Simulation summary

Crystal; Symmetry; Functional; Remark; net magnetization [μB/atom]
Ta3Ir12Ge2; P21/m; r2SCAN meta-GGA; -; 0.00
BaNb2O11P2; R-3m, no. 166; r2SCAN meta-GGA; -; 0.00
Al2Li2GeTe6; I-42d, no. 122; r2SCAN+rVV10; -; 0.00
CdRbBO3; P213, no. 198; r2SCAN+rVV10; -; 0.00
Sc2MoO6; P42/mnm; r2SCAN meta-GGA; -; 0.00
In2SbSe2; C2/m; r2SCAN+rVV10; -; 0.00
patronite VS4; C2/c, no. 15; r2SCAN+rVV10; -; 0.00
Rh2W3O12; Cmm2; r2SCAN meta-GGA; -; 0.00
NiHf(BO3)2; R-3; r2SCAN meta-GGA; -; 0.00
Au5Cu2; C2/c, no. 15; r2SCAN meta-GGA; -; 0.00
SbAs3O9; Cc; r2SCAN meta-GGA; -; 0.00
ThRh2As; Cmcm; r2SCAN+rVV10; -; 0.00
TaGaCs2Se5; C2, no. 5; r2SCAN+rVV10; -; 0.00
Hf6O11F2; P-1, no. 2; r2SCAN meta-GGA; -; 0.00
NiCo9Fe5Si5; Imm2, no. 44; r2SCAN meta-GGA; -; 1.44
PaTe3; P21/m, no. 11; r2SCAN+rVV10; the magnetic order is undecided; 0.00
SnSr2Se3; P-3m1, no. 164; r2SCAN meta-GGA; -; 0.00
BiAsO3; P21/c, no. 14; optB86b-vdW; -; 0.00
AlInCs2O4; I-4, no. 82; r2SCAN meta-GGA; -; 0.00
chalcopyrite AlCuTe2; -; HSE06 hybrid DFT; -; 0.00
B4O3N2; P31m, no. 157; r2SCAN meta-GGA; -; 0.00
NbYPb2O6; C2/c, no. 15; r2SCAN meta-GGA; -; 0.00
TiZr5N4; Cm, no. 8; r2SCAN meta-GGA; -; 0.00
In3IrRh2; Immm, no. 71; r2SCAN meta-GGA; -; 0.00